Formula  Space group  Functional  Calculated band gap [eV]
HfTaVB6  P63/mmc  r²SCAN  0.00